Within ωB97X-D3(BJ), the saddle point for the gas-phase Nb(CH₃)₃Cl₂ + Si₂H₆ → Nb(SiH₃)(CH₃)₂Cl₂ + SiH₃CH₃ silylation reaction (singlet-state reaction) is found to have a Nb-C distance (breaking bond) of 2.40 Å, a Nb-C Mayer bond order (breaking bond) of 0.66, a Si-Si distance (breaking bond) of 2.38 Å, a Si-Si Mayer bond order (breaking bond) of 0.74, a Nb-Si distance (forming bond) of 2.85 Å and a Nb-Si Mayer bond order (forming bond) of 0.33.